Crystal & Space group & System & Functional & Total energy minus that of the R3m configuration in which 38% of pairs are unlike [meV/atom] \\
\hline
GaAlN2 & R3m & R3m order with 12% unlike pairs & r²SCAN & 1.467 \\